First-principles data

gas-phase ligand exchange between RhCl3 and Al(N(CH3)2)3 to form Rh(N(CH3)2)Cl2 and Al(N(CH3)2)2Cl
functional: ωB97X-D3(BJ)
remark: a ground state's spin is unsure
Rh–Cl interatomic distance for the bond that reacts in the first reactant: 2.16 Å
Rh–Cl Mayer bond order in the first reactant (reacting bond): 1.09
Hirshfeld charge q_Rh in reactant 1: 0.47 e

protonolysis reaction RhClF5(g) + HCl(g) → RhCl2F4(g) + HF(g)
functional: ωB97X-D3(BJ)
remark: a species has a lower, rearranged form
r(Rh–Cl) for the bond formed in the first product: 2.32 Å
Mayer's bond order for the new rhodium-chlorine bond in the first-listed product: 0.71
Hirshfeld charge q(Rh) in the first product: 0.81 e